Simulation summary

ordered AlP0.75As0.25 (P-4m2), +1.5% biaxial strain in the (001) plane
functional: GFN1-xTB (tight binding)
energy relative to the unstrained cell: 2.811 meV/atom
mean in-plane stress, positive in tension: 1.369 GPa

SnGeSi4 (P3m1), +1.5% uniaxial strain along [1-100]
functional: MACE-MPA-0 (machine-learned potential)
energy relative to the unstrained cell: 1.511 meV/atom
uniaxial stress, positive in tension: 1.397 GPa